First-principles data

PdPt3Se3Te in Pm, #6 | MACE-MPA-0 (machine-learned potential) | formation energy from the elements -0.31 eV atom⁻¹
GeMnS2 in Pmmm, #47 | rSCAN (remark: doubtful: it includes the strain energy of another functional's geometry) | formation energy from the elements -0.60 eV atom⁻¹
BaCl2F2Hg in R-3m, #166 | SevenNet-l3i5 (machine-learned potential) | formation energy from the elements -1.93 eV atom⁻¹
sodium lithium phosphide Na3Li3P2 in P3m1, #156 | PET-MAD-S 1.6 (machine-learned potential) | formation energy from the elements -0.57 eV atom⁻¹
Y-Mn-Al compound YMn2Al2 in Imma, #74 | DFT-PBE | formation energy from the elements -0.19 eV atom⁻¹
hafnium zirconium titanium oxide HfZrTi2O8 in P422, #89 | SevenNet-l3i5 (machine-learned potential) | formation energy from the elements -3.20 eV atom⁻¹
double perovskite Ba2NbNdO6 | SevenNet-0 (machine-learned potential) | formation energy from the elements -3.01 eV atom⁻¹
cesium tantalum niobium sulfide Cs2TaNbS6 in Fm-3m, #225 | PET-OMAD-S (machine-learned potential) | formation energy from the elements -1.07 eV atom⁻¹
Ga4SSe7Tl4 in Pm, #6 | DFT (LDA) (remark: doubtful: it includes the strain energy of another functional's geometry) | formation energy from the elements -0.34 eV atom⁻¹
Mn2SeTe in R3m, #160 | DFT-PBE (remark: not the ground state; doubtful) | formation energy from the elements -0.20 eV atom⁻¹
Mn-Fe-Co compound MnFeCo2 in Cmm2, #35 | revPBE (remark: doubtful: it includes the strain energy of another functional's geometry) | formation energy from the elements 0.07 eV atom⁻¹
potassium yttrium titanium oxide KYTi2O6 in Amm2, #38 | LAK | formation energy from the elements -3.35 eV atom⁻¹